Relaxed structures from a DFT study of an O dangling bond (backed by one Hf) near the interface of amorphous HfO2 on monolayer MoS2

They can include metastable forms and reference structures, such as a clean host or a free molecule. Learned potentials proposed many of the starting structures, and made any amorphous part.

A reaction's end (H10Hf46Mo16O96S32), relaxed in r2SCAN+rVV10:
200
Lattice="12.6898 0 0 0 10.9897 0 0 0 19.6023" pbc="T T T"
S 12.391 9.801 1.449
S 1.266 1.541 1.504
S 4.416 1.556 1.482
S 7.612 1.555 1.464
S 10.802 1.558 1.516
S 2.836 4.277 1.509
S 6.017 4.28 1.483
S 9.216 4.267 1.502
S 12.376 4.269 1.499
S 1.264 7.032 1.464
S 4.417 7.049 1.489
S 7.603 7.031 1.458
S 10.79 7.015 1.45
S 2.862 9.802 1.473
S 6.014 9.809 1.487
S 9.207 9.82 1.462
Mo 6.021 0.65 3.025
Mo 9.191 0.638 3.034
Mo 7.609 3.378 3.037
Mo 2.844 6.118 3.036
Mo 6.018 6.124 3.024
Mo 9.194 6.121 3.018
Mo 12.374 6.118 3.03
Mo 1.275 8.865 3.015
Mo 4.438 8.879 3.039
Mo 7.606 8.872 3.004
Mo 10.803 8.861 2.987
Mo 2.849 0.63 3.057
Mo 12.377 0.613 3.054
Mo 1.263 3.365 3.076
Mo 4.436 3.376 3.052
Mo 10.792 3.379 3.08
S 9.207 9.755 4.526
S 1.255 1.521 4.617
S 4.442 1.546 4.609
S 10.765 1.52 4.622
S 7.6 1.55 4.597
S 2.864 4.297 4.621
S 6.028 4.305 4.594
S 9.185 4.308 4.608
S 12.375 4.312 4.624
S 1.27 7.04 4.589
S 4.428 7.032 4.577
S 7.61 7.048 4.567
S 10.772 7.043 4.557
S 12.38 9.745 4.559
S 2.85 9.776 4.6
S 6.038 9.816 4.568
H 5.68 8.441 6.547
H 9.014 10.079 6.691
H 5.943 7.772 6.756
H 11.266 7.399 6.97
O 2.492 2.004 7.225
H 9.016 3.377 7.176
O 12.063 2.535 7.329
O 11.886 10.626 7.269
O 12.141 7.474 7.371
O 9.144 10.751 7.37
H 6.339 5.315 7.499
Hf 10.717 1.162 7.557
O 1.596 4.73 7.62
O 6.796 6.172 7.598
O 3.653 6.58 7.643
O 5.342 3.835 7.803
O 8.948 2.769 7.932
O 4.285 9.784 7.866
O 1.896 9.752 7.976
Hf 3.098 0.497 8.345
O 5.182 1.052 8.271
Hf 1.036 2.818 8.336
Hf 3.602 4.684 8.279
O 11.021 4.94 8.361
Hf 12.655 9.254 8.409
O 7.585 8.919 8.512
Hf 0.103 5.782 8.578
Hf 3.246 8.187 8.641
Hf 6.601 2.539 8.674
Hf 5.988 10.159 8.857
O 1.295 7.478 9.066
O 7.508 0.622 9.267
O 1.04 1.081 9.305
Hf 7.231 6.984 9.301
O 10.717 8.798 9.428
Hf 9.113 10.009 9.424
O 10.475 0.675 9.454
O 9.137 6.38 9.454
O 2.985 3.145 9.584
Hf 9.622 4.348 9.636
O 7.491 4.351 9.594
O 5.309 8.029 9.568
O 0.59 4.213 9.903
O 3.717 5.497 10.167
O 3.167 0.154 10.348
O 0.441 9.671 10.363
O 5.958 2.485 10.539
O 12.209 6.502 10.465
O 11.135 3.138 10.598
O 3.064 8.255 10.763
O 5.79 10.522 10.786
O 8.457 8.482 10.873
O 8.57 2.594 11.033
Hf 10.235 7.302 10.967
O 6.508 6.178 11.122
Hf 1.169 0.481 11.198
Hf 0.883 7.908 11.186
Hf 10.322 1.515 11.341
Hf 4.625 6.932 11.297
O 8.89 10.877 11.332
Hf 7.114 1.009 11.44
O 10.278 5.288 11.404
Hf 2.961 3.938 11.453
Hf 6.858 4.107 11.579
Hf 12.221 4.622 11.649
Hf 4.039 10.149 11.875
O 1.531 5.367 11.976
O 1.798 2.257 12.103
O 12.059 0.711 12.222
O 11.66 8.226 12.15
O 4.897 4.187 12.296
O 5.239 8.557 12.494
O 2.07 10.191 12.496
Hf 8.283 9.248 12.781
O 8.221 4.628 13.047
O 9.307 7.344 13.008
O 1.531 7.833 13.04
O 4.55 0.582 13.068
O 6.877 2.382 13.058
O 3.775 6.497 13.136
O 7.146 10.825 13.193
O 9.826 1.641 13.322
O 12.325 3.529 13.384
O 9.977 9.784 13.544
O 2.806 3.971 13.697
O 12.218 6.103 13.654
Hf 1.814 6.023 13.995
Hf 11.087 7.891 14.084
Hf 11.204 0.307 14.16
Hf 1.344 2.547 14.153
O 6.047 5.902 14.198
Hf 8.561 2.969 14.301
Hf 5.044 7.694 14.337
Hf 8.08 6.238 14.403
O 7.207 8.27 14.399
Hf 1.626 9.404 14.393
Hf 5.922 0.845 14.464
Hf 4.665 4.415 14.453
O 12.278 9.537 14.579
O 1.73 0.492 14.677
O 3.585 9.061 14.839
O 10.02 6.12 15.147
O 4.812 2.456 15.151
Hf 11.593 4.734 15.177
O 0.964 4.519 15.333
O 12.468 1.713 15.364
O 1.403 7.487 15.386
O 10.212 3.225 15.478
O 7.834 4.483 15.524
O 3.47 5.789 15.475
O 7.549 1.743 15.557
O 5.736 10.264 15.686
O 10.206 0.49 15.832
O 9.937 8.67 15.895
O 2.286 2.547 16.121
O 12.015 6.527 16.393
O 5.272 7.756 16.36
O 7.874 6.887 16.481
O 5.311 4.46 16.614
Hf 7.115 8.851 16.587
Hf 1.3 0.673 16.727
O 1.668 9.631 16.652
Hf 3.927 9.47 16.85
Hf 11.247 2.05 17.052
Hf 4.255 2.413 17.113
Hf 10.198 7.069 17.116
O 11.856 4.056 17.169
O 8.101 10.484 17.189
O 3.365 0.483 17.308
Hf 1.249 3.944 17.3
Hf 7.219 5.031 17.336
Hf 0.852 7.691 17.252
O 12.097 0.08 17.428
Hf 3.829 5.95 17.449
Hf 10.282 10.142 17.378
Hf 7.767 1.512 17.527
O 3.095 7.874 17.805
O 5.821 1.526 17.937
O 1.649 5.885 17.854
O 11.635 8.421 17.943
O 0.563 2.175 18.021
O 3.273 3.958 18.058
O 5.687 9.362 18.146
O 9.769 1.237 18.209
O 7.845 3.399 18.157
O 9.195 5.616 18.227
O 8.981 8.459 18.267
O 5.693 6.083 18.512
H 9.572 4.823 18.627
H 5.889 10.216 18.556
H 5.852 6.923 18.961
H 8.835 8.25 19.194

A reaction's end (H10Hf46Mo16O96S32), relaxed in r2SCAN+rVV10:
200
Lattice="12.6898 0 0 0 10.9897 0 0 0 19.6023" pbc="T T T"
S 1.26 1.529 1.506
S 4.41 1.545 1.482
S 7.607 1.544 1.465
S 10.796 1.546 1.518
S 2.829 4.265 1.51
S 6.011 4.269 1.483
S 9.21 4.257 1.503
S 12.37 4.258 1.501
S 1.258 7.021 1.465
S 4.411 7.037 1.489
S 7.598 7.02 1.459
S 10.784 7.004 1.452
S 2.855 9.791 1.474
S 6.009 9.798 1.488
S 9.201 9.809 1.466
S 12.384 9.79 1.451
Mo 6.015 0.639 3.026
Mo 9.185 0.627 3.037
Mo 7.604 3.367 3.037
Mo 2.838 6.107 3.037
Mo 6.013 6.113 3.025
Mo 9.188 6.11 3.019
Mo 12.369 6.107 3.032
Mo 1.269 8.854 3.017
Mo 4.431 8.867 3.039
Mo 7.6 8.861 3.006
Mo 10.797 8.85 2.99
Mo 2.843 0.618 3.058
Mo 12.371 0.601 3.057
Mo 1.258 3.353 3.077
Mo 4.43 3.365 3.052
Mo 10.786 3.368 3.082
S 9.2 9.743 4.529
S 1.25 1.509 4.619
S 4.436 1.535 4.609
S 7.594 1.539 4.598
S 10.759 1.509 4.624
S 2.858 4.285 4.622
S 6.021 4.293 4.594
S 9.178 4.297 4.609
S 12.369 4.3 4.626
S 1.264 7.028 4.59
S 4.423 7.02 4.578
S 7.604 7.037 4.568
S 10.766 7.031 4.559
S 12.374 9.733 4.562
S 2.844 9.764 4.601
S 6.031 9.805 4.568
H 5.676 8.438 6.547
H 9.016 10.08 6.691
H 5.941 7.771 6.758
H 11.266 7.402 6.972
O 2.493 2.007 7.225
H 9.016 3.38 7.176
O 12.063 2.538 7.33
O 11.889 10.629 7.27
O 12.142 7.477 7.372
O 9.146 10.752 7.37
H 6.341 5.317 7.502
Hf 10.718 1.164 7.557
O 1.597 4.733 7.621
O 6.798 6.174 7.601
O 3.654 6.583 7.645
O 5.343 3.838 7.805
O 8.949 2.771 7.932
O 4.286 9.788 7.867
O 1.897 9.755 7.977
Hf 3.099 0.501 8.346
O 5.184 1.055 8.272
Hf 1.036 2.821 8.336
Hf 3.603 4.687 8.281
O 11.022 4.942 8.361
Hf 12.656 9.257 8.41
O 7.586 8.922 8.513
Hf 0.104 5.785 8.579
Hf 3.247 8.19 8.642
Hf 6.602 2.542 8.675
Hf 5.989 10.162 8.858
O 1.296 7.481 9.066
O 7.509 0.625 9.267
O 1.042 1.084 9.306
Hf 7.232 6.987 9.303
O 10.719 8.801 9.428
Hf 9.114 10.011 9.424
O 10.476 0.678 9.454
O 9.139 6.383 9.455
O 2.987 3.148 9.585
O 7.493 4.354 9.596
Hf 9.623 4.351 9.637
O 5.31 8.032 9.569
O 0.591 4.216 9.904
O 3.718 5.5 10.169
O 3.168 0.157 10.349
O 0.442 9.674 10.364
O 5.96 2.487 10.54
O 12.211 6.505 10.466
O 11.136 3.141 10.598
O 3.065 8.258 10.764
O 5.791 10.525 10.787
O 8.459 8.485 10.874
O 8.571 2.596 11.033
Hf 10.236 7.305 10.968
O 6.509 6.181 11.123
Hf 1.171 0.484 11.199
Hf 0.885 7.911 11.187
Hf 10.324 1.518 11.341
Hf 4.626 6.935 11.298
O 8.892 10.88 11.333
Hf 7.116 1.012 11.441
O 10.28 5.291 11.405
Hf 2.962 3.941 11.454
Hf 6.859 4.11 11.579
Hf 12.223 4.625 11.65
Hf 4.041 10.152 11.876
O 1.532 5.37 11.976
O 1.8 2.26 12.103
O 12.061 0.714 12.222
O 11.662 8.229 12.151
O 4.899 4.191 12.297
O 5.241 8.561 12.495
O 2.072 10.194 12.496
Hf 8.285 9.251 12.782
O 8.223 4.631 13.047
O 9.309 7.347 13.009
O 1.533 7.837 13.041
O 4.553 0.586 13.068
O 6.879 2.385 13.059
O 3.777 6.501 13.137
O 7.148 10.829 13.194
O 9.828 1.644 13.323
O 12.327 3.532 13.385
O 9.979 9.787 13.545
O 2.808 3.975 13.697
O 12.219 6.106 13.654
Hf 1.816 6.026 13.995
Hf 11.089 7.894 14.085
Hf 11.206 0.31 14.16
Hf 1.346 2.55 14.153
O 6.048 5.906 14.199
Hf 8.562 2.972 14.301
Hf 5.046 7.697 14.338
Hf 8.081 6.242 14.404
O 7.209 8.273 14.399
Hf 1.628 9.407 14.394
Hf 5.924 0.848 14.465
Hf 4.667 4.418 14.454
O 12.28 9.54 14.579
O 1.732 0.496 14.678
O 3.587 9.065 14.839
O 10.022 6.123 15.147
O 4.814 2.459 15.152
Hf 11.595 4.737 15.178
O 0.965 4.523 15.333
O 12.47 1.716 15.365
O 1.405 7.49 15.387
O 10.213 3.228 15.479
O 7.836 4.486 15.525
O 3.471 5.792 15.476
O 7.551 1.746 15.558
O 5.738 10.267 15.685
O 10.208 0.493 15.833
O 9.939 8.673 15.895
O 2.288 2.55 16.122
O 12.017 6.53 16.393
O 5.274 7.759 16.361
O 7.876 6.89 16.482
O 5.313 4.464 16.614
Hf 7.116 8.854 16.588
Hf 1.302 0.677 16.727
O 1.669 9.634 16.652
Hf 3.928 9.473 16.85
Hf 11.249 2.053 17.052
Hf 4.257 2.416 17.113
Hf 10.2 7.071 17.116
O 11.858 4.059 17.17
O 8.103 10.487 17.189
O 3.367 0.487 17.309
Hf 1.251 3.947 17.301
Hf 7.221 5.034 17.337
Hf 0.854 7.694 17.252
O 12.098 0.083 17.428
Hf 3.831 5.953 17.45
Hf 10.284 10.145 17.378
Hf 7.769 1.514 17.528
O 3.096 7.878 17.805
O 5.823 1.528 17.937
O 1.651 5.888 17.854
O 11.636 8.424 17.943
O 0.565 2.178 18.022
O 3.275 3.962 18.059
O 5.688 9.367 18.146
O 9.771 1.24 18.21
O 7.846 3.402 18.158
O 9.196 5.62 18.228
O 8.983 8.461 18.266
O 5.695 6.086 18.512
H 9.572 4.828 18.631
H 5.889 10.222 18.555
H 5.854 6.925 18.962
H 8.837 8.252 19.194

A reaction's end (H10Hf46Mo16O96S32), relaxed in HSE06+D3(BJ):
200
Lattice="12.6898 0 0 0 10.9897 0 0 0 19.6023" pbc="T T T"
S 1.228 1.537 1.516
S 4.385 1.552 1.495
S 7.582 1.552 1.49
S 10.763 1.554 1.539
S 2.803 4.272 1.518
S 5.987 4.277 1.503
S 9.181 4.268 1.524
S 12.337 4.268 1.516
S 1.228 7.029 1.479
S 4.388 7.045 1.503
S 7.572 7.03 1.484
S 10.755 7.015 1.479
S 2.825 9.798 1.486
S 5.982 9.803 1.502
S 9.168 9.814 1.496
S 12.35 9.798 1.472
Mo 2.815 0.627 3.046
Mo 5.986 0.645 3.022
Mo 9.156 0.634 3.042
Mo 4.401 3.373 3.042
Mo 7.576 3.375 3.039
Mo 2.81 6.115 3.026
Mo 5.984 6.12 3.024
Mo 9.16 6.119 3.024
Mo 12.341 6.115 3.029
Mo 1.239 8.863 3.009
Mo 4.402 8.875 3.031
Mo 7.569 8.868 3.012
Mo 10.767 8.86 2.997
Mo 12.343 0.611 3.053
Mo 1.229 3.362 3.065
Mo 10.758 3.377 3.079
S 10.743 7.04 4.544
S 12.35 9.745 4.541
S 5.995 9.813 4.546
S 9.168 9.752 4.518
S 1.227 1.521 4.589
S 4.405 1.543 4.578
S 7.561 1.546 4.577
S 10.737 1.519 4.601
S 2.827 4.294 4.586
S 5.988 4.299 4.57
S 9.151 4.304 4.589
S 12.346 4.307 4.598
S 1.239 7.038 4.561
S 4.39 7.03 4.552
S 7.573 7.042 4.551
S 2.814 9.774 4.57
H 5.682 8.429 6.503
H 5.946 7.765 6.725
H 9.03 10.093 6.681
H 11.3 7.401 6.927
O 2.489 1.999 7.227
H 9.019 3.379 7.163
O 12.064 2.536 7.336
O 11.885 10.629 7.266
O 12.157 7.482 7.354
O 9.151 10.753 7.367
H 6.344 5.332 7.524
Hf 10.722 1.165 7.555
O 1.603 4.735 7.631
O 6.806 6.182 7.613
O 3.644 6.583 7.667
O 5.344 3.85 7.825
O 8.957 2.776 7.916
O 4.286 9.79 7.871
O 1.896 9.756 7.968
Hf 3.091 0.498 8.343
O 5.182 1.058 8.273
Hf 1.041 2.825 8.334
Hf 3.604 4.693 8.304
O 11.015 4.97 8.355
Hf 12.655 9.259 8.403
O 7.579 8.94 8.521
Hf 0.103 5.79 8.579
Hf 3.24 8.2 8.639
Hf 6.598 2.548 8.683
Hf 5.984 10.178 8.861
O 1.284 7.495 9.067
O 7.505 0.629 9.271
O 1.059 1.092 9.31
Hf 7.232 7.012 9.306
O 10.471 0.68 9.45
O 10.718 8.799 9.421
Hf 9.117 10.015 9.421
O 9.125 6.382 9.469
O 2.97 3.166 9.596
O 7.511 4.323 9.604
Hf 9.633 4.36 9.631
O 5.31 8.038 9.572
O 0.555 4.218 9.885
O 3.732 5.485 10.195
O 3.171 0.149 10.348
O 0.441 9.685 10.356
O 5.967 2.486 10.549
O 12.226 6.508 10.471
O 11.12 3.145 10.607
O 3.066 8.252 10.751
O 5.794 10.524 10.79
O 8.472 8.488 10.875
Hf 10.245 7.305 10.96
O 8.569 2.582 11.058
O 6.501 6.171 11.104
Hf 1.181 0.485 11.199
Hf 0.885 7.929 11.184
Hf 10.323 1.516 11.343
Hf 4.628 6.943 11.292
O 8.895 10.877 11.33
Hf 7.12 1.01 11.446
O 10.292 5.298 11.396
Hf 2.991 3.929 11.48
Hf 6.872 4.102 11.586
Hf 12.229 4.624 11.647
Hf 4.049 10.16 11.879
O 1.541 5.331 11.984
O 1.82 2.249 12.114
O 11.667 8.227 12.143
O 12.066 0.72 12.214
O 4.921 4.168 12.32
O 5.224 8.556 12.498
O 2.077 10.184 12.488
Hf 8.301 9.253 12.783
O 9.316 7.353 13.01
O 1.549 7.823 13.03
O 4.571 0.588 13.064
O 6.894 2.376 13.068
O 8.227 4.63 13.058
O 3.792 6.48 13.133
O 7.155 10.821 13.19
O 9.842 1.643 13.323
O 12.343 3.535 13.382
O 9.99 9.785 13.544
O 2.824 3.967 13.706
O 12.231 6.107 13.664
Hf 1.822 6.018 13.989
Hf 11.095 7.9 14.074
Hf 11.221 0.31 14.152
Hf 1.355 2.548 14.153
O 6.062 5.907 14.207
Hf 8.579 2.973 14.304
Hf 5.047 7.686 14.334
Hf 8.095 6.244 14.415
O 7.215 8.27 14.395
Hf 1.636 9.396 14.388
Hf 5.939 0.853 14.459
Hf 4.68 4.421 14.46
O 12.294 9.542 14.551
O 1.733 0.483 14.675
O 3.594 9.055 14.837
O 4.831 2.457 15.16
Hf 11.611 4.739 15.182
O 10.043 6.138 15.15
O 0.979 4.51 15.33
O 12.483 1.709 15.357
O 1.391 7.485 15.376
O 10.231 3.232 15.469
O 7.858 4.495 15.53
O 3.482 5.797 15.472
O 7.566 1.745 15.557
O 5.744 10.269 15.68
O 10.229 0.488 15.827
O 9.997 8.666 15.895
O 2.297 2.535 16.117
O 12.036 6.483 16.439
O 5.274 7.767 16.357
O 7.884 6.906 16.491
O 5.324 4.471 16.611
Hf 7.099 8.864 16.58
O 1.685 9.623 16.643
Hf 1.317 0.667 16.72
Hf 3.928 9.46 16.846
Hf 11.268 2.038 17.044
Hf 4.268 2.398 17.114
Hf 10.231 7.074 17.126
O 11.877 4.029 17.164
O 8.117 10.472 17.184
O 3.374 0.478 17.308
Hf 1.263 3.93 17.297
Hf 7.237 5.035 17.34
Hf 0.874 7.674 17.251
O 12.113 0.08 17.424
Hf 3.838 5.936 17.449
Hf 10.306 10.141 17.368
Hf 7.784 1.506 17.525
O 3.098 7.864 17.8
O 5.838 1.521 17.934
O 1.678 5.867 17.855
O 11.681 8.413 17.939
O 0.586 2.162 18.014
O 3.288 3.943 18.048
O 7.852 3.395 18.146
O 5.685 9.382 18.141
O 9.782 1.23 18.197
O 9.209 5.617 18.226
O 9.057 8.473 18.288
O 5.697 6.064 18.519
H 5.874 10.243 18.531
H 9.579 4.827 18.626
H 5.858 6.87 19.015
H 8.943 8.306 19.224

A reaction's end (H10Hf46Mo16O96S32), relaxed in HSE06+D3(BJ):
200
Lattice="12.6898 0 0 0 10.9897 0 0 0 19.6023" pbc="T T T"
S 1.214 1.525 1.519
S 4.371 1.54 1.495
S 7.57 1.54 1.492
S 10.75 1.543 1.542
S 2.788 4.26 1.518
S 5.973 4.266 1.503
S 9.168 4.258 1.526
S 12.323 4.256 1.518
S 1.214 7.017 1.481
S 4.374 7.033 1.503
S 7.559 7.02 1.486
S 10.741 7.005 1.482
S 2.811 9.786 1.487
S 5.969 9.791 1.504
S 9.154 9.803 1.5
S 12.335 9.787 1.475
Mo 2.801 0.615 3.047
Mo 5.972 0.633 3.022
Mo 9.143 0.623 3.045
Mo 4.387 3.361 3.043
Mo 7.562 3.364 3.04
Mo 2.796 6.103 3.026
Mo 5.971 6.109 3.025
Mo 9.146 6.108 3.026
Mo 12.327 6.104 3.031
Mo 10.753 8.849 3.001
Mo 1.225 8.851 3.011
Mo 4.388 8.864 3.032
Mo 7.555 8.857 3.014
Mo 12.33 0.599 3.056
Mo 1.215 3.35 3.066
Mo 10.744 3.366 3.081
S 10.729 7.028 4.547
S 9.154 9.741 4.521
S 12.337 9.733 4.543
S 5.98 9.802 4.547
S 1.215 1.509 4.591
S 4.392 1.531 4.579
S 7.547 1.536 4.578
S 10.723 1.509 4.604
S 2.814 4.282 4.587
S 5.974 4.288 4.571
S 9.137 4.293 4.591
S 12.333 4.296 4.599
S 1.226 7.026 4.562
S 4.376 7.018 4.553
S 7.559 7.03 4.553
S 2.8 9.762 4.571
H 5.676 8.424 6.505
H 5.943 7.762 6.726
H 9.026 10.095 6.682
H 11.3 7.404 6.93
O 2.49 2.002 7.227
H 9.02 3.382 7.163
O 12.065 2.538 7.336
O 11.889 10.632 7.267
O 12.158 7.485 7.356
O 9.153 10.754 7.368
H 6.347 5.333 7.528
Hf 10.724 1.166 7.555
O 1.605 4.738 7.631
O 6.809 6.184 7.616
O 3.646 6.586 7.67
O 5.346 3.853 7.827
O 8.958 2.778 7.917
O 4.289 9.793 7.871
O 1.899 9.759 7.969
Hf 3.094 0.501 8.344
O 5.185 1.061 8.274
Hf 1.043 2.828 8.334
Hf 3.606 4.695 8.306
O 11.018 4.973 8.356
Hf 12.657 9.262 8.404
O 7.581 8.943 8.521
Hf 0.106 5.793 8.58
Hf 3.243 8.203 8.64
Hf 6.601 2.551 8.684
Hf 5.986 10.182 8.862
O 1.287 7.498 9.067
O 7.508 0.631 9.272
O 1.062 1.095 9.311
Hf 7.235 7.015 9.308
O 10.721 8.802 9.422
Hf 9.12 10.018 9.422
O 10.473 0.682 9.45
O 9.128 6.385 9.47
O 2.972 3.168 9.597
O 7.514 4.326 9.605
Hf 9.636 4.363 9.632
O 5.313 8.041 9.573
O 0.558 4.22 9.886
O 3.735 5.487 10.197
O 3.174 0.151 10.348
O 0.444 9.688 10.357
O 12.23 6.511 10.472
O 5.971 2.489 10.55
O 11.123 3.148 10.607
O 3.068 8.254 10.752
O 5.797 10.527 10.791
O 8.475 8.49 10.876
Hf 10.248 7.308 10.961
O 8.572 2.585 11.059
O 6.504 6.175 11.106
Hf 1.185 0.488 11.2
Hf 0.888 7.932 11.185
Hf 10.326 1.519 11.343
Hf 4.63 6.946 11.293
O 8.898 10.879 11.331
Hf 7.124 1.013 11.447
O 10.296 5.301 11.396
Hf 2.994 3.931 11.481
Hf 6.875 4.105 11.587
Hf 12.233 4.626 11.647
Hf 4.052 10.163 11.88
O 1.544 5.333 11.984
O 1.823 2.252 12.115
O 11.67 8.23 12.144
O 12.069 0.723 12.214
O 4.925 4.171 12.322
O 5.227 8.559 12.499
O 2.08 10.187 12.489
Hf 8.304 9.256 12.783
O 9.319 7.356 13.011
O 1.552 7.826 13.031
O 4.575 0.592 13.065
O 6.897 2.379 13.069
O 8.23 4.633 13.059
O 3.796 6.484 13.134
O 7.159 10.824 13.191
O 9.845 1.646 13.324
O 12.346 3.538 13.383
O 9.994 9.789 13.545
O 2.827 3.97 13.707
O 12.235 6.111 13.665
Hf 1.826 6.021 13.99
Hf 11.098 7.903 14.075
Hf 11.224 0.313 14.152
Hf 1.358 2.551 14.154
O 6.066 5.91 14.208
Hf 8.583 2.976 14.304
Hf 5.051 7.689 14.336
Hf 8.099 6.247 14.416
O 7.218 8.273 14.396
Hf 1.64 9.399 14.389
Hf 5.942 0.856 14.46
Hf 4.683 4.424 14.461
O 12.297 9.546 14.551
O 1.737 0.487 14.676
O 3.597 9.058 14.838
O 4.834 2.461 15.161
Hf 11.615 4.742 15.183
O 10.047 6.141 15.151
O 0.982 4.513 15.331
O 12.487 1.713 15.358
O 1.393 7.488 15.377
O 10.235 3.235 15.47
O 7.862 4.498 15.531
O 3.486 5.801 15.473
O 7.57 1.749 15.558
O 5.747 10.272 15.68
O 10.233 0.491 15.827
O 10.001 8.669 15.896
O 2.3 2.539 16.118
O 12.04 6.486 16.441
O 5.278 7.77 16.359
O 7.888 6.909 16.492
O 5.328 4.475 16.611
Hf 7.103 8.867 16.581
O 1.688 9.627 16.644
Hf 1.321 0.67 16.72
Hf 3.931 9.464 16.847
Hf 11.271 2.042 17.044
Hf 4.271 2.401 17.115
Hf 10.234 7.076 17.127
O 11.881 4.032 17.165
O 8.121 10.476 17.183
O 3.378 0.481 17.309
Hf 1.267 3.934 17.298
Hf 7.241 5.038 17.341
Hf 0.877 7.677 17.252
O 12.117 0.083 17.425
Hf 3.842 5.94 17.45
Hf 10.31 10.144 17.367
Hf 7.787 1.51 17.525
O 3.102 7.867 17.801
O 5.842 1.523 17.935
O 1.682 5.87 17.856
O 11.684 8.416 17.94
O 0.59 2.165 18.015
O 3.292 3.947 18.049
O 7.855 3.398 18.148
O 5.688 9.389 18.141
O 9.786 1.233 18.198
O 9.212 5.619 18.227
O 9.06 8.477 18.288
O 5.702 6.066 18.521
H 5.877 10.252 18.527
H 9.582 4.83 18.628
H 5.863 6.869 19.021
H 8.945 8.313 19.224
